r2SCAN meta-GGA predicts that TiSi(1 1 0) in No. 141 has a vacuum work function of 4.38 eV.

r2SCAN meta-GGA gives the (113) surface of Pt6ZnAl in P4/mmm a vacuum work function of 5.10 eV.

DFT (PBEsol) gives the (110) surface of Nb4Pt4In3Ga in P-43m a vacuum work function of 4.31 eV.

r2SCAN meta-GGA predicts that the (001) surface of Ti2Ge3Si in Pmma has a vacuum work function of 4.21 eV.

r2SCAN meta-GGA gives ScAg₃Hg₂(0 1 0) in No. 11 a vacuum work function of 4.28 eV.

r2SCAN meta-GGA gives the (113) surface of Hf2Pt2Cu2InAl in P-4m2 a vacuum work function of 4.34 eV.

r2SCAN meta-GGA predicts that CuAgAu₂(1 0 2) in No. 123 has a vacuum work function of 4.85 eV.

r2SCAN meta-GGA gives Mg₅Mo₆O₁₅(1 0 0) in No. 119 a vacuum work function of 3.06 eV.